Simulation summary

With PBEsol, we obtain for Re substituting for Sc in rock-salt ScS (space group Fm-3m) (1 in 16) (remark: doubtful) a substitution energy of 5.14 eV. With r2SCAN+D3(BJ), we obtain for As substituting for S (site 4 of 4) in TaWS4 (space group R3m) (1 in 16) a substitution energy of 2.51 eV. Calculations on Br substituting for S (site 2 of 2) in Tl3BS3 (space group P21/m) (1 in 12) with vdW-DF-cx (remark: doubtful: it includes the strain energy of another functional's geometry) yield a substitution energy of 0.45 eV. Calculations on cadmium incorporated on the silicon sublattice in β-silicon nitride (1 out of 18) with r2SCAN yield a substitution energy of 8.64 eV. With PBEsol, we obtain for sulfur incorporated on the oxygen sublattice in scandium oxyfluoride (ScOF) (space group #62) (1 out of 16) a substitution energy of 4.69 eV. Calculations on hafnium incorporated on the zirconium sublattice in N₄YZr₃ (space group #221) (1 out of 12) with r2SCAN+SOC yield a substitution energy of 0.12 eV. With PET-OMat-S (machine-learned potential), we obtain for P substituting for Te (site 2 of 2) in WMo2Se2Te4 (space group P-6m2) (1 in 16) (remark: doubtful: it includes the strain energy of another functional's geometry) a substitution energy of 0.28 eV. Calculations on gallium incorporated on the indium sublattice in In₂LaPd₉ (space group #123) (1 out of 4) with HSE06 yield a substitution energy of 0.17 eV. With r2SCAN+D3(BJ)-ATM, we obtain for indium incorporated on the silicon sublattice in wurtzite-stannite Cu₂MgS₄Si (1 out of 4) a substitution energy of 0.95 eV. Calculations on lanthanum incorporated on the calcium sublattice (6-fold site) in Ca₄O₆Pd (space group #167) (1 out of 16) with SevenNet-l3i5 (machine-learned potential) yield a substitution energy of -1.33 eV. With HSE06, we obtain for copper incorporated on the zinc sublattice (site 1 of 4) in ordered Mg₀.₃₇₅Hg₀.₁₂₅Zn₀.₅Te (space group #156) (1 out of 12) (remark: doubtful: it includes the strain energy of another functional's geometry) a substitution energy of 1.65 eV. Calculations on zirconium incorporated on the scandium sublattice in Cr₄ScTa (space group #216) (1 out of 4) with PBEsol yield a substitution energy of -0.36 eV. With BEEF-vdW, we obtain for bismuth incorporated on the titanium sublattice (site 2 of 2) in N₇Ti₃Zr₄ (space group #2) (1 out of 6) (remark: doubtful: it includes the strain energy of another functional's geometry) a substitution energy of 7.40 eV. Calculations on antimony incorporated on the tellurium sublattice (site 1 of 2) in a sheet of As₂STe₂ (1 out of 12) with PBEsol yield a substitution energy of 0.54 eV. With HSE06, we obtain for tin incorporated on the titanium sublattice in B11 AgTi (1 out of 16) a substitution energy of 0.01 eV. With SevenNet-l3i5 (machine-learned potential), we obtain for copper incorporated on the zinc sublattice in AsIn₃Te₄Zn (space group #1) (1 out of 4) a substitution energy of 0.83 eV.